Task: estimate the Stillinger-Weber (force field) result for trigonal Cd₅HgS₅Se in #156.
Answer: C44 33.31 GPa, Poisson's ratio (Voigt–Reuss–Hill average) 0.247, speed of sound (longitudinal, polycrystalline) 4.455 km s⁻¹, S-wave velocity of the polycrystalline material 2.583 km s⁻¹ and Debye temperature from elastic wave velocities 290.5 K

Q: What does PET-MAD-S 1.6 (machine-learned potential) give for trigonal KLiGeF₆ in #149?
A: The C44 is 18.15 GPa, the Poisson's ratio (Voigt–Reuss–Hill average) is 0.280, the speed of sound (longitudinal, polycrystalline) is 4.330 km s⁻¹, the S-wave velocity of the polycrystalline material is 2.393 km s⁻¹ and the Debye temperature from elastic wave velocities is 327.1 K.

Task: estimate the PET-OMat-S (machine-learned potential) result for trigonal Ba₂SnTe₃ in #164.
Answer: C44 26.78 GPa, Poisson's ratio (Voigt–Reuss–Hill average) 0.267, speed of sound (longitudinal, polycrystalline) 3.203 km s⁻¹, S-wave velocity of the polycrystalline material 1.805 km s⁻¹ and Debye temperature from elastic wave velocities 173.8 K

Task: estimate the MACE-MPA-0 (machine-learned potential) result for NbPdGe in P-62m.
Answer: C44 105.9 GPa, Poisson's ratio (Voigt–Reuss–Hill average) 0.340, speed of sound (longitudinal, polycrystalline) 5.336 km s⁻¹, S-wave velocity of the polycrystalline material 2.629 km s⁻¹ and Debye temperature from elastic wave velocities 349.0 K

Task: estimate the SevenNet-l3i5 (machine-learned potential) result for BaPdGeSi2 in I4mm.
Answer: C44 23.77 GPa, Poisson's ratio (Voigt–Reuss–Hill average) 0.354, speed of sound (longitudinal, polycrystalline) 4.132 km s⁻¹, S-wave velocity of the polycrystalline material 1.966 km s⁻¹ and Debye temperature from elastic wave velocities 238.1 K

Task: estimate the PET-OMat-S (machine-learned potential) result for BaNi2Cu3 in P6/mmm.
Answer: C44 50.11 GPa, Poisson's ratio (Voigt–Reuss–Hill average) 0.323, speed of sound (longitudinal, polycrystalline) 4.171 km s⁻¹, S-wave velocity of the polycrystalline material 2.135 km s⁻¹ and Debye temperature from elastic wave velocities 282.1 K

Task: estimate the PET-OMat-S (machine-learned potential) result for Al7P5As2 in R3m.
Answer: C44 39.46 GPa, Poisson's ratio (Voigt–Reuss–Hill average) 0.258, Vickers hardness (empirical model) 6.773 GPa, speed of sound (longitudinal, polycrystalline) 7.119 km s⁻¹, S-wave velocity of the polycrystalline material 4.069 km s⁻¹ and Debye temperature from elastic wave velocities 483.3 K

Task: estimate the SevenNet-0 (machine-learned potential) result for tetragonal CaY₂InN in #123.
Answer: C44 31.31 GPa, Poisson's ratio (Voigt–Reuss–Hill average) 0.279, speed of sound (longitudinal, polycrystalline) 4.712 km s⁻¹, S-wave velocity of the polycrystalline material 2.611 km s⁻¹ and Debye temperature from elastic wave velocities 304.6 K

Task: estimate the MACE-MPA-0+D3(BJ) (machine-learned potential) result for rhombohedral Zn₅Se₂Te₃ in #160.
Answer: C44 17.11 GPa, Poisson's ratio (Voigt–Reuss–Hill average) 0.331, speed of sound (longitudinal, polycrystalline) 3.821 km s⁻¹, S-wave velocity of the polycrystalline material 1.919 km s⁻¹ and Debye temperature from elastic wave velocities 215.6 K

Q: What does LDA give for cubic Mg₂NiAg in #225?
A: The C44 is 64.29 GPa, the Poisson's ratio (Voigt–Reuss–Hill average) is 0.342, the speed of sound (longitudinal, polycrystalline) is 4.822 km s⁻¹, the S-wave velocity of the polycrystalline material is 2.365 km s⁻¹ and the Debye temperature from elastic wave velocities is 320.6 K.

Task: estimate the MACE-MPA-0 (machine-learned potential) result for trigonal LaAl₂LuO₆ in #156 (remark: doubtful: the cell is unstable against strain in DFT).
Answer: C44 33.11 GPa, Poisson's ratio (Voigt–Reuss–Hill average) 0.360, speed of sound (longitudinal, polycrystalline) 4.262 km s⁻¹, S-wave velocity of the polycrystalline material 1.994 km s⁻¹ and Debye temperature from elastic wave velocities 285.3 K

Task: estimate the GGA-PBEsol result for Mg2CdBN3 in P63/mmc.
Answer: C44 17.48 GPa, Poisson's ratio (Voigt–Reuss–Hill average) 0.385, speed of sound (longitudinal, polycrystalline) 6.120 km s⁻¹, S-wave velocity of the polycrystalline material 2.650 km s⁻¹ and Debye temperature from elastic wave velocities 372.9 K

Q: What does MACE-MPA-0 (machine-learned potential) give for tetragonal MoPd₃Zn₂ in #123?
A: The C44 is 93.43 GPa, the Poisson's ratio (Voigt–Reuss–Hill average) is 0.312, the speed of sound (longitudinal, polycrystalline) is 5.035 km s⁻¹, the S-wave velocity of the polycrystalline material is 2.629 km s⁻¹ and the Debye temperature from elastic wave velocities is 358.0 K.

Task: estimate the MACE-MPA-0 (machine-learned potential) result for rhombohedral PbBi₂ZrO₆ in #146.
Answer: C44 15.54 GPa, Poisson's ratio (Voigt–Reuss–Hill average) 0.407, speed of sound (longitudinal, polycrystalline) 2.905 km s⁻¹, S-wave velocity of the polycrystalline material 1.151 km s⁻¹ and Debye temperature from elastic wave velocities 151.9 K

Q: What does GFN1-xTB (tight binding) give for rhombohedral Al₂PAs in #160?
A: The C44 is 29.42 GPa, the Poisson's ratio (Voigt–Reuss–Hill average) is 0.290, the Vickers hardness (empirical model) is 5.071 GPa, the speed of sound (longitudinal, polycrystalline) is 6.056 km s⁻¹, the S-wave velocity of the polycrystalline material is 3.294 km s⁻¹ and the Debye temperature from elastic wave velocities is 393.8 K.

Q: What does PET-OMAD-S (machine-learned potential) give for tetragonal Al₄SnSb₂Te in #121?
A: The C44 is 33.34 GPa, the maximum zone-centre phonon frequency ω_max of the modelled cell is 338.4 1/cm, the Poisson's ratio (Voigt–Reuss–Hill average) is 0.264, the speed of sound (longitudinal, polycrystalline) is 4.388 km s⁻¹, the S-wave velocity of the polycrystalline material is 2.484 km s⁻¹ and the Debye temperature from elastic wave velocities is 266.1 K.